Simulation summary

| Compound | System | Theory | Remark | Hf 4f7/2 core ionization energy (relative to the vacuum level of the surface with no adsorbate, calibrated using one experimental peak) [eV] |
|---|---|---|---|---|
| bare monoclinic HfO2(001) | surface Hf atom (bonded to 4 O, and to F of the adsorbate; 0.9 Å below the adsorbate-free surface's top heavy atom) beside intact adsorbed BF3, coverage 0.95 per nm² | r2SCAN ΔSCF on r2SCAN+rVV10 geometries | its lab check passed, but had no case like this; the surface is metastable, as it has a lower form; partly dissociated, with a bond stretched by over 18%; its calibration, in a metal, may not carry over; at best metastable, as a reacted form is lower; a bond of the surface opens; less sure for a transition metal in a compound | 22.39 |